Computed values

| crystal | space group | method | calculated band gap Eg [eV] |
|---|---|---|---|
| BaCaSi | Pnma, #62 | HSE06 | 0.66 |